Calculations on fcc Au(111)/rock-salt KH(100) with r2SCAN+rVV10 with HSE06 band edges (remark: this method failed a lab check: a barrier's change between two metals on one substrate) yield an electron Schottky barrier of 2.54 eV and a hole Schottky barrier of 1.96 eV.
Calculations on cubic V$_{3}$Ge(110)/cubic ZnSe(110) with r2SCAN+rVV10 (remark: this method failed a lab check: work of separation) yield a work of separation W$_{sep}$ of 2.54 J/m².